Task: estimate the r2SCAN meta-GGA result for a Si dangling-bond trap with three C back-bonds near the nitridated SiO2/4H-SiC interface on the polar faces (0.7 Å into the 4H-SiC from interface 1, the Si face, (0001), of 4H-SiC against nitrided SiO2, total charge 0, reaction: Si-H + HF → Si-F + H2) (remark: one path at one site in one model; the products have a lower arrangement; not checked against measurements).
Answer: energy of the final state relative to the neutral passivated site alone and HF in the gas -1.08 eV